First-principles data

* Si–N bond rupture upon H₃PO₄ attack on the silicon nitride model compound Si(NHSiH₃)₂(NH₂)-NH₂ in aqueous media, 3 additional explicit water molecules, 1 M etchant, associative mechanism: ωB97M-V/SMD//B3LYP-D4 (remark: this method missed its lab check; rough, as its top isn't a saddle; ωB97M-V's Si-N barriers are far below those from measured etch rates) Gibbs energy barrier at 25 °C (largest rise from the reactants or any minimum reached first) 13.6 kJ/mol, log10 of the Eyring rate per bond in s⁻¹ (25 °C, 1 mol/L of etchant) 10.4
* the aqueous oxidation of the Si-B bond of SiH2(OH)-BH3⁻ (a cluster model of boron-doped silicon) by peracetic acid with HF, 3 further explicit waters, etchant at 1 mol/L, its parts already together, one-step oxidation: r²SCAN-D4/SMD//B3LYP-D4 (remark: this method missed its lab check; another of the molecules may react from a side branch more easily) Gibbs energy barrier at 25 °C (largest rise from the reactants or any minimum reached first) 44.6 kJ/mol, log10 of the Eyring rate per bond in s⁻¹ (25 °C, 1 mol/L of preassociated etchant) 5.0
* breaking of the Ti-O bond in a cluster model of TiO₂, Ti(OH)₃-OTi(OH)₃, by aqueous H₂O₂ along a pathway that preserves the latter's O-O bond, explicit solvation by 3 extra H2O, etchant conc. 1 M, alternate mechanism to the lowest found, via initial addition of the new ligand to the metal: r²SCAN-D4/SMD//B3LYP-D4 (remark: this method missed its lab check; the metal has fewer neighbors than in many solids, so may react far more easily than its film; the metal may hold too few waters; ωB97M-V's barriers on metals are below measured ones; forms with a further bridge, which can be much lower, were left out) Gibbs energy barrier at 25 °C (largest rise from the reactants or any minimum reached first) 37.3 kJ/mol
* breaking of the Si-O bond in a cluster model of SiO₂, Si(OH)₃-OSi(OH)₃, on reaction with H₃PO₄ in the aqueous phase, 6 additional explicit water molecules, 1 M etchant, associative mechanism: LC-ωPBE-D3(BJ)/SMD//B3LYP-D4 (remark: this method missed its lab check) Gibbs energy barrier at 25 °C (largest rise from the reactants or any minimum reached first) 64.7 kJ/mol, log10 of the Eyring rate per bond in s⁻¹ (25 °C, 1 mol/L of etchant) 1.5
* the aqueous cleavage of the Si-Cl bond of Si(SiH3)3-Cl (a cluster model of silicon after a halogen's etch) by HF, 1 further explicit water, etchant at 1 mol/L, associative path: PBE0-D3(BJ)/SMD//B3LYP-D4 (remark: this method missed its lab check) Gibbs energy barrier at 25 °C (largest rise from the reactants or any minimum reached first) 52.4 kJ/mol, log10 of the Eyring rate per bond in s⁻¹ (25 °C, 1 mol/L of etchant) 3.6
* HF attack, with H₃O⁺, on the Si-Si bond of Si(OH)₂-Si in water, at an edge site of a ten-atom Si cluster capped with H that models a Si(100) surface, associative route in 1 M pre-associated etchant with 3 extra explicit solvent waters: r²SCAN-D4/SMD//B3LYP-D4 (remark: this method missed its lab check; a lower path may exist) Gibbs energy barrier at 25 °C (largest rise from the reactants or any minimum reached first) 82.9 kJ/mol, log10 of the Eyring rate per bond in s⁻¹ (25 °C, 1 mol/L of preassociated etchant) -1.7
* H₃PO₄-facilitated splitting of the Si–N linkage of SiF₃-NHSi(NH₂)₃ (a molecular model of silicon nitride) by water in aqueous media, 3 additional explicit H₂O, etchant at 1 mol L⁻¹, alternative pathway (associative) rather than the lowest found: LC-ωPBE-D3(BJ)/SMD//B3LYP-D4 (remark: this method missed its lab check; ωB97M-V's Si-N barriers are far below those from measured etch rates) Gibbs energy barrier at 25 °C (largest rise from the reactants or any minimum reached first) 26.2 kJ/mol
* aqueous oxidation of the Si-Si bond of SiH2(NH2)-SiH3 (a cluster model of silicon-rich nitride) by H2O2, 3 more waters included explicitly, 1 mol dm⁻³ etchant, oxidation proceeds stepwise: r²SCAN-D4/SMD//B3LYP-D4 (remark: this method missed its lab check; probably overstates the barrier, as another protonated group would leave first) Gibbs energy barrier at 25 °C (largest rise from the reactants or any minimum reached first) 59.7 kJ/mol, log10 of the Eyring rate per bond in s⁻¹ (25 °C, 1 mol/L of etchant) 2.3
* the aqueous cleavage of the Si-Ge bond of Si(GeH3)(OH)2-GeH3 (a cluster model of SiGe) by OH⁻, 6 further explicit waters, etchant at 1 mol/L, associative path: PBE0-D3(BJ)/SMD//B3LYP-D4 (remark: this method missed its lab check; ωB97M-V's barriers for Ge and SiGe are far above those from measured etch rates) Gibbs energy barrier at 25 °C (largest rise from the reactants or any minimum reached first) 62.8 kJ/mol, log10 of the Eyring rate per bond in s⁻¹ (25 °C, 1 mol/L of etchant) 1.8
* Si–N bond rupture upon HCl attack on the silicon nitride model compound Si(NH₂)₂F-NHSiH₃ in aqueous media, associative route in 1 M pre-associated etchant with 3 extra explicit solvent waters: ωB97M-V/SMD//B3LYP-D4 (remark: this method missed its lab check; probably overstates the barrier, as another protonated group would leave first; another of the molecules may react from a side branch more easily; ωB97M-V's Si-N barriers are far below those from measured etch rates) Gibbs energy barrier at 25 °C (largest rise from the reactants or any minimum reached first) 73.3 kJ/mol, log10 of the Eyring rate per bond in s⁻¹ (25 °C, 1 mol/L of preassociated etchant) -0.1
* Br₂ oxidation of the Si-Si bond in SiH₃-SiH₃, a cluster model of silicon, in water, 3 extra explicit waters, c(etchant) = 1 mol/L, oxidation in one step: r²SCAN-D4/SMD//B3LYP-D4 (remark: this method missed its lab check) Gibbs energy barrier at 25 °C (largest rise from the reactants or any minimum reached first) 52.4 kJ/mol, log10 of the Eyring rate per bond in s⁻¹ (25 °C, 1 mol/L of etchant) 3.6
* the aqueous oxidation of the Si-Si bond of SiH(OSiH3)(SiH3)-SiH3 (a cluster model of silicon's native oxide) by H2O2 with HCl, 3 further explicit waters, etchant at 1 mol/L, its parts already together, one-step oxidation: ωB97M-V/SMD//B3LYP-D4 (remark: this method missed its lab check) Gibbs energy barrier at 25 °C (largest rise from the reactants or any minimum reached first) 113.2 kJ/mol, log10 of the Eyring rate per bond in s⁻¹ (25 °C, 1 mol/L of preassociated etchant) -7.0